According to HSE06 on r²SCAN geometries, a Zn atom (neighbours O at 1.92, 1.92 and 1.94 Å; H at 1.80 Å; nearest metal Ga at 2.80 Å; 1.8 Å from the defect) at an O vacancy holding one H (charge 0; as H on metal; the missing O was bonded to 1 Ga and 2 Zn; nearest metals Ga at 1.6 Å, Zn at 1.9 Å, Zn at 1.9 Å, Zn at 2.9 Å and Ga at 3.2 Å) in a-Ga-Zn-O (cation ratio Ga:Zn = 1:5) (remark: not checked against measurements; a learned potential made the glass; it may ionize in a larger cell; the isotropic part lacks core polarization; this form is never the stable one in HSE06) has a ⁶⁷Zn Fermi contact coupling constant of 46.9 MHz, a ⁶⁷Zn HFC tensor principal value of least magnitude of 42.2 MHz, a ⁶⁷Zn hyperfine principal value (intermediate in magnitude) of 42.7 MHz and a largest-magnitude principal component of the zinc-67 hyperfine interaction of 56.0 MHz.
According to LAK on r²SCAN geometries, a Zn atom (neighbours O at 1.85, 1.88 and 1.89 Å; nearest metal Zn at 2.73 Å; 2.55 Å from the defect) at an O vacancy with two H 3.0 Å away (charge +1; as H2; the missing O was bonded to 1 Ga and 2 Zn; the metals nearest to the vacant site are Ga at 1.8 Å, Zn at 2.6 Å, Zn at 2.8 Å, In at 3.1 Å and Ga at 3.7 Å) in InGaZnO4 (amorphous, low density, 4.75 g/cm³) (remark: not checked against measurements; a learned potential made the glass; the structure isn't a minimum in HSE06; the isotropic part lacks core polarization; this form is never the stable one in HSE06) has a ⁶⁷Zn Fermi contact coupling constant of -7.2 MHz, a ⁶⁷Zn HFC tensor principal value of least magnitude of -4.4 MHz, a ⁶⁷Zn hyperfine principal value (intermediate in magnitude) of -7.5 MHz and a largest-magnitude principal component of the zinc-67 hyperfine interaction of -9.9 MHz.
According to LAK on r²SCAN geometries, a Zn atom (neighbours O at 1.96, 1.97, 1.97 and 1.98 Å; nearest metal Ga at 3.04 Å; 4.7 Å from the defect) at an O vacancy holding one H (charge 0; as H on metal; the missing O was bonded to 2 In and 2 Zn; nearest metals In at 1.9 Å, Zn at 2.2 Å, In at 2.3 Å, Zn at 2.3 Å and In at 3.3 Å) in amorphous oxide with a metal composition of In:Ga:Zn = 4:2:3 (remark: not checked against measurements; a learned potential made the glass; the isotropic part lacks core polarization; this form is never the stable one in HSE06) has a ⁶⁷Zn Fermi contact coupling constant of 9.4 MHz, a ⁶⁷Zn HFC tensor principal value of least magnitude of 8.4 MHz, a ⁶⁷Zn hyperfine principal value (intermediate in magnitude) of 9.1 MHz and a largest-magnitude principal component of the zinc-67 hyperfine interaction of 10.7 MHz.
At the DFT-r2SCAN level, a Zn atom (neighbours O at 1.91, 1.94, 1.98 and 2.02 Å; nearest metal Zn at 2.94 Å; 4.19 Å from the defect) at an O vacancy (charge +1; the missing O was bonded to 2 Ga and 2 Zn; nearest metals Zn at 1.8 Å, Zn at 1.8 Å, Ga at 2.1 Å, Ga at 2.4 Å and Ga at 3.5 Å) in a-Ga-Zn-O (cation ratio Ga:Zn = 2:1) (remark: not checked against measurements; a learned potential made the glass; the isotropic part lacks core polarization; this form is never the stable one in HSE06) shows a ⁶⁷Zn Fermi contact coupling constant of 27.3 MHz, a ⁶⁷Zn HFC tensor principal value of least magnitude of 26.3 MHz, a ⁶⁷Zn hyperfine principal value (intermediate in magnitude) of 26.7 MHz and a largest-magnitude principal component of the zinc-67 hyperfine interaction of 29.0 MHz.
According to DFT-r2SCAN, a Zn atom (neighbours O at 1.92, 2.00, 2.01 and 2.05 Å; nearest metal Ga at 2.99 Å; 2.05 Å from the defect) at an O vacancy with one H 3.4 Å away (charge 0; as H on metal; the missing O was bonded to 1 Ga and 3 Zn; the metals nearest to the vacant site are Zn at 1.7 Å, Ga at 1.8 Å, Zn at 2.0 Å, In at 3.2 Å and Ga at 3.5 Å) in amorphous oxide with a metal composition of In:Ga:Zn = 3:2:1 (remark: not checked against measurements; a learned potential made the glass; the isotropic part lacks core polarization; this form is never the stable one in HSE06) has a ⁶⁷Zn Fermi contact coupling constant of -9.5 MHz, a ⁶⁷Zn HFC tensor principal value of least magnitude of -8.6 MHz, a ⁶⁷Zn hyperfine principal value (intermediate in magnitude) of -9.0 MHz and a largest-magnitude principal component of the zinc-67 hyperfine interaction of -10.9 MHz.
At the DFT-r2SCAN level, a Zn atom (neighbours O at 1.87, 2.00 and 2.03 Å; nearest metal Zn at 2.75 Å; 1.94 Å from the defect) with the most spin in its sphere at an O vacancy with one H 2.7 Å away (charge 0; as H on metal; the missing O was bonded to 1 In and 3 Zn; the metals nearest to the vacant site are Zn at 1.8 Å, Zn at 1.9 Å, Zn at 1.9 Å, In at 2.6 Å and In at 2.9 Å) in a-In-Zn-O (cation ratio In:Zn = 1:2) (remark: not checked against measurements; a learned potential made the glass; it may ionize in a larger cell; the isotropic part lacks core polarization; this form is never the stable one in HSE06) shows a ⁶⁷Zn Fermi contact coupling constant of 296 MHz, a ⁶⁷Zn HFC tensor principal value of least magnitude of 284 MHz, a ⁶⁷Zn hyperfine principal value (intermediate in magnitude) of 287 MHz and a largest-magnitude principal component of the zinc-67 hyperfine interaction of 316 MHz.
At the DFT-r2SCAN level, a Zn atom (neighbours O at 1.92, 1.95, 1.99 and 2.12 Å; nearest metal Ga at 2.87 Å; 2.28 Å from the defect) at an O vacancy with one H 2.2 Å away (charge 0; as H on metal; the missing O was bonded to 4 Zn; the metals nearest to the vacant site are Zn at 1.5 Å, Zn at 2.3 Å, Zn at 2.9 Å, Zn at 3.1 Å and Zn at 3.2 Å) in amorphous oxide with a metal composition of In:Ga:Zn = 1:1:4 (remark: not checked against measurements; a learned potential made the glass; it may ionize in a larger cell; the isotropic part lacks core polarization; this form is never the stable one in HSE06) shows a ⁶⁷Zn Fermi contact coupling constant of 15.3 MHz, a ⁶⁷Zn HFC tensor principal value of least magnitude of 13.3 MHz, a ⁶⁷Zn hyperfine principal value (intermediate in magnitude) of 13.8 MHz and a largest-magnitude principal component of the zinc-67 hyperfine interaction of 18.8 MHz.
At the LAK on r²SCAN geometries level, a Zn atom (neighbours O at 1.90, 1.96, 1.98 and 2.06 Å; nearest metal Zn at 3.00 Å; 2.45 Å from the defect) at an O vacancy with two H 3.8 and 4.0 Å away (charge +1; as unbonded H and H on metal; the missing O was bonded to 3 Ga; the metals nearest to the vacant site are Ga at 1.7 Å, Ga at 2.1 Å, Ga at 2.5 Å, Ga at 3.0 Å and Ga at 3.4 Å) in a-Ga-Zn-O (cation ratio Ga:Zn = 5:1) (remark: a learned potential made the glass; the isotropic part lacks core polarization; this form is never the stable one in HSE06) shows a ⁶⁷Zn Fermi contact coupling constant of -14.9 MHz, a ⁶⁷Zn HFC tensor principal value of least magnitude of -13.7 MHz, a ⁶⁷Zn hyperfine principal value (intermediate in magnitude) of -15.1 MHz and a largest-magnitude principal component of the zinc-67 hyperfine interaction of -15.9 MHz.
According to HSE06 on r²SCAN geometries, a Zn atom (neighbours O at 1.98, 1.99 and 2.04 Å; H at 1.72 Å; nearest metal Zn at 2.95 Å; 1.72 Å from the defect) at an O vacancy holding one H (charge 0; as H on metal; the missing O was bonded to 1 In, 1 Ga and 2 Zn; nearest metals Ga at 1.6 Å, In at 2.0 Å, Zn at 2.6 Å, Zn at 2.7 Å and Zn at 2.7 Å) in amorphous oxide with a metal composition of In:Ga:Zn = 5:1:6 (remark: not checked against measurements; a learned potential made the glass; it may ionize in a larger cell; the isotropic part lacks core polarization; this form is never the stable one in HSE06) has a ⁶⁷Zn Fermi contact coupling constant of 30.0 MHz, a ⁶⁷Zn HFC tensor principal value of least magnitude of 27.7 MHz, a ⁶⁷Zn hyperfine principal value (intermediate in magnitude) of 28.0 MHz and a largest-magnitude principal component of the zinc-67 hyperfine interaction of 34.3 MHz.